Simulation summary

Formula, Symmetry, Functional, Average hole effective mass [m_0]
demicheleite-(Cl) (bismuth thiochloride), -, "r²SCAN, averaged at 300 K", 0.92
LiLuO₂, I4₁/amd, "PBE, averaged at 300 K", 1.13
GaGeSe, P63mc, "r²SCAN+rVV10, averaged at 300 K", 0.25
In₂ICl, R-3m, "r²SCAN+rVV10, averaged at 300 K", 0.30